First-principles data

crystal; space group; case; functional; result
Ca2Pd3Sb; P63/mmc; -; HSE12s; density of states within about 0.4 eV of the Fermi level 0.421 states/eV per atom
Hf3Ir2Au3; P-62m; neutral Ir-site vacancy (VIr), relative to the pure elements, supercell of 24 atoms; SevenNet-l3i5 (machine-learned potential); formation energy 1.75 eV